Task: estimate the SG4 result for CaZnIn5 [P4/mmm].
Answer: near-Fermi-level density of states (DOS, window half-width ≈ 0.4 eV) 0.426 states/eV per atom

Q: What does HSE12s give for a Nb-on-W substitution (Nb_W) in D019 WCo3 (site fraction 1/6) (remark: doubtful: the cell isn't fully relaxed)?
A: The near-Fermi-level density of states (DOS, window half-width ≈ 0.4 eV) is 0.399 states/eV per atom, the DOS spin polarization near EF is 1.31 %, the total spin magnetic moment of the cell is 40.92 μ_B and the maximum local spin moment is 2.535 μ_B.

Task: estimate the MS-PBEl result for TaNi2S3 [P21/m].
Answer: near-Fermi-level density of states (DOS, window half-width ≈ 0.4 eV) 0.574 states/eV per atom

Task: estimate the r2SCAN+D3(BJ) result for WSTe [F-43m].
Answer: near-Fermi-level density of states (DOS, window half-width ≈ 0.4 eV) 0.626 states/eV per atom

Q: What does LDA give for a Mg-on-In substitution (Mg_In) in Ti2In [Cmcm] (site fraction 1/12)?
A: The near-Fermi-level density of states (DOS, window half-width ≈ 0.4 eV) is 1.191 states/eV per atom.

Q: What does GGA-PBEsol give for a Rh-on-Co substitution (Rh_Co) (14-fold site) in Fe2CoPd [P4/mmm] (16.7% Rh doping)?
A: The near-Fermi-level density of states (DOS, window half-width ≈ 0.4 eV) is 0.874 states/eV per atom, the DOS spin polarization near EF is -58.42 %, the total spin magnetic moment of the cell is 45.82 μ_B and the maximum local spin moment is 3.018 μ_B.

Q: What does GGA-PBEsol give for Li5Cu [Amm2]?
A: The near-Fermi-level density of states (DOS, window half-width ≈ 0.4 eV) is 0.406 states/eV per atom.

Task: estimate the r2SCAN+D3(BJ) result for YPdZnGe2 [I-4m2].
Answer: near-Fermi-level density of states (DOS, window half-width ≈ 0.4 eV) 0.203 states/eV per atom